Simulation summary

Calculations on the N_O–F_O complex in zircon-type HfSiO₄ with DFT-HSE06 (remark: F_O–N_O(+5) may not be converged; the host may rearrange around F_O–N_O(+5)) yield a metastable (4+/5+) level relative to the valence band maximum of 0.75 eV and a metastable (4+/5+) level's depth below the conduction band minimum of 6.49 eV. With r2SCAN+rVV10 with HSE06 band edges, we obtain for Sn_Sb in orthorhombic Sb₂Se₃ in Pnma, No. 62 (site 4c at 0.36 0.25 0.96) (remark: further charges may be stable) an emission FWHM at 300 K for electron capture in charge state 0 of 0.32 eV. With DFT-r2SCAN, we obtain for the (0001) BaRhRuO₆ surface in P312, No. 149 (outermost layer half a plane of Ba, subsurface 3 O) a vertical relaxation of surface barium (negative towards the centre of the slab) of -0.47 angstrom. With DFT-r2SCAN, we obtain for the (010) LuSn₂ surface in Cmcm, No. 63 (outermost layer 2 Sn, subsurface Lu and, on the other side, outermost layer Lu, subsurface Sn) an average surface formation energy of 0.92 J/m² and a tensile surface stress averaged over both faces and all in-plane directions of 0.1 N/m.